DFT results

crystal  symmetry  theory  result
orthorhombic Ni3(AsO4)2  -  r²SCAN+U  electron occupation of the 3d subshell per nickel atom 8.2; VBM-referenced center of mass of the occupied Ni 3d partial DOS -2.58 eV; electron occupation of the 4s subshell per arsenic atom 0.5; VBM-referenced center of mass of the occupied As 4s partial DOS -9.43 eV; electron occupation of the 4p subshell per arsenic atom 1.2; VBM-referenced center of mass of the occupied As 4p partial DOS -5.49 eV
CuPtS2  Pmna  r2SCAN meta-GGA  electron occupation of the 3d subshell per copper atom 9.5; barycentre of the filled part of the Cu 3d band referenced to the Fermi energy -2.97 eV; electron occupation of the 5d subshell per platinum atom 8.7; barycentre of the filled part of the Pt 5d band referenced to the Fermi energy -3.12 eV; electron occupation of the 3p subshell per sulfur atom 4.6; barycentre of the filled part of the S 3p band referenced to the Fermi energy -4.47 eV